an extra Cl atom in amorphous Ta2N, mean over cells, most stable site half filled in equilibrium with ideal Cl2 gas by RPBE on rescaled r2SCAN geometries (remark: not checked against measurements; the glass itself settled at a site, which makes this unsure; a most stable site has a host atom moved to another place, and a lower one may have been missed; a cell of the glass isn't fully settled; a learned potential made the glass) => log10 of the gas pressure in bar (25 °C) -3.2, log10 of the gas pressure in bar (100 °C) -0.7, log10 of the gas pressure in bar (400 °C) 3.6
single F atom inserted into amorphous TaN, gas-phase F2 in equilibrium with the half-filled most stable site, ideal-gas approximation, mean over simulation cells by RPBE on rescaled r2SCAN geometries (remark: not checked against measurements; a learned potential made the glass) => log10 of the gas pressure in bar (25 °C) -102.4, log10 of the gas pressure in bar (100 °C) -80.1, log10 of the gas pressure in bar (400 °C) -40.7
an extra H atom in amorphous Ti35Al15N50, mean over cells, most stable site half filled in equilibrium with ideal H2 gas by RPBE on rescaled r2SCAN geometries (remark: not checked against measurements; a learned potential made the glass) => log10 of the gas pressure in bar (25 °C) -5.3, log10 of the gas pressure in bar (100 °C) -2.9, log10 of the gas pressure in bar (400 °C) 1.6
single O atom inserted into amorphous W36Si14N50, mean over cells, most stable site half filled in equilibrium with ideal triplet O2 gas by PBEsol on rescaled r2SCAN geometries (remark: not checked against measurements; a learned potential made the glass) => log10 of the gas pressure in bar (25 °C) -120.7, log10 of the gas pressure in bar (100 °C) -94.5, log10 of the gas pressure in bar (400 °C) -48.2
an extra O atom in amorphous Ti35Al15N50, mean over cells, most stable site half filled in equilibrium with ideal triplet O2 gas by r2SCAN (remark: not checked against measurements; a most stable site has a host atom moved to another place, and a lower one may have been missed; a learned potential made the glass) => log10 of the gas pressure in bar (25 °C) -168.3, log10 of the gas pressure in bar (100 °C) -132.5, log10 of the gas pressure in bar (400 °C) -69.3
an extra O atom in amorphous MoN, mean over cells, most stable site half filled in equilibrium with ideal triplet O2 gas by PBEsol on rescaled r2SCAN geometries (remark: not checked against measurements; a most stable site has a host atom moved to another place, and a lower one may have been missed; a learned potential made the glass) => log10 of the gas pressure in bar (25 °C) -94.5, log10 of the gas pressure in bar (100 °C) -73.6, log10 of the gas pressure in bar (400 °C) -36.7
single F atom inserted into amorphous Ta4N5, gas-phase F2 in equilibrium with the half-filled most stable site, ideal-gas approximation, mean over simulation cells by PBEsol on rescaled r2SCAN geometries (remark: not checked against measurements; a most stable site has a host atom moved to another place, and a lower one may have been missed; a learned potential made the glass) => log10 of the gas pressure in bar (25 °C) -128.9, log10 of the gas pressure in bar (100 °C) -101.3, log10 of the gas pressure in bar (400 °C) -52.4
single H atom inserted into amorphous Ta36Si14N50, gas-phase H2 in equilibrium with the half-filled most stable site, ideal-gas approximation, mean over simulation cells by RPBE on rescaled r2SCAN geometries (remark: not checked against measurements; a cell of the glass isn't fully settled; a learned potential made the glass) => log10 of the gas pressure in bar (25 °C) -0.6, log10 of the gas pressure in bar (100 °C) 0.9, log10 of the gas pressure in bar (400 °C) 3.7